Computed values

At the PET-MAD, by classical dynamics level, LiN [Pnma] (temperature: 800) shows a mean linear thermal expansion from 300 K to 800 K in dynamics under a universal potential of 33.8 10⁻⁶/K.